{"compound": "tetragonal WMoN(100)", "space_group": "I-4m2", "system": "slab thickness = 4.2 Å", "method": "PBE", "work function φ [eV]": 4.0}
{"compound": "orthorhombic ScInAlN3(010)", "space_group": "Imm2", "system": "slab thickness = 4.5 Å", "method": "MACE-MPA-0 (machine-learned potential)", "γ_surf [J m⁻²]": 0.8}
{"compound": "trigonal HfSnS3Se", "space_group": "P3m1", "system": "Sn_i^0 center, supercell size: 24 atoms, reference: pure elements", "method": "PBE+D3(BJ)", "formation enthalpy [eV]": 1.3}
{"compound": "rhombohedral BiSbSe2Te", "space_group": "R3m", "system": "two-dimensional (2D) nanosheet, 1L", "method": "HSE06@PBE", "IP [eV]": 5.8}
{"compound": "orthorhombic MgSiN2(010)", "system": "slab thickness = 6.5 Å", "method": "PBE+D3(BJ)", "electron affinity [eV]": 2.9}
{"compound": "rutile GeO2(001)", "system": "slab thickness = 10.2 Å", "method": "PBE", "electron affinity [eV]": 6.5}
{"compound": "KNbF6", "space_group": "P42/mcm", "system": "Mo substituting for Nb, 1 in 4", "method": "PBE", "substitutional energy [eV]": 4.0}
{"compound": "Pb4TeSe3", "space_group": "R3m", "method": "PBE", "elastic stiffness constant C44 [GPa]": 10.64, "VRH Poisson's ratio": 0.309, "aggregate compressional wave velocity VP [km s⁻¹]": 2.502, "aggregate shear-wave velocity VS [km s⁻¹]": 1.315, "Debye temperature derived from elastic moduli [K]": 138.0}
{"compound": "fcc Tc(001)", "system": "slab thickness = 15.5 Å", "method": "PBE+rVV10L", "D(E) averaged from about 0.2 eV below to about 0.2 eV above EF [states/eV per atom]": 1.161}
{"compound": "tetragonal MoGe2(001)", "system": "slab thickness = 4.1 Å", "method": "PBEsol", "computed Eg [eV]": 0.0, "observed": "bulk MoGe2 (phase not stated): band gap 0 eV (metallic, no gap)"}
{"compound": "rhombohedral ReAg2Cl6", "space_group": "R-3", "system": "O_i^0 center, cell size N_atoms = 36", "method": "HSEsol", "remark": "not the ground state; doubtful", "computed largest eigenvalue gap in the neighborhood of the Fermi level [eV]": 1.280, "computed HOMO-LUMO energy gap ΔEHL [eV]": 1.280, "M_tot per cell [Bohr magnetons]": 8, "maximum local spin moment [Bohr magnetons]": 2.591}
{"compound": "1T-PtSe2", "space_group": "P-3m1", "method": "PBE+D3(BJ)", "D(E) averaged from about 0.2 eV below to about 0.2 eV above EF [states/eV per atom]": 0.249}
{"compound": "tetragonal NaAlGe", "space_group": "P4/nmm", "method": "PBE+D3(BJ)", "remark": "doubtful: it includes the strain energy of another functional's geometry", "formation enthalpy [eV per atom]": -0.2}
{"compound": "TiTaC2", "space_group": "R-3m", "system": "(11-20) surface, 7.7 Å film", "method": "PET-OMAD-S (machine-learned potential)", "γ_surf [J m⁻²]": 3.9}
{"compound": "hcp Ru", "space_group": "P63/mmc", "method": "LDA", "lattice parameter along the a axis [Å]": 2.679, "lattice parameter c [Å]": 4.222, "theoretical density [g/cm3]": 12.79, "mean nearest-neighbour distance [Å]": 2.617, "minimum distance between any two atoms [Å]": 2.617, "observed": "a = 2.71 Å (hcp), density 12.2 g/cm³ (hcp, 293 K)"}
{"compound": "Hf3ZrSe5S3", "system": "two-dimensional (2D) nanosheet", "method": "PBE0@PBE", "electron affinity [eV]": 4.4}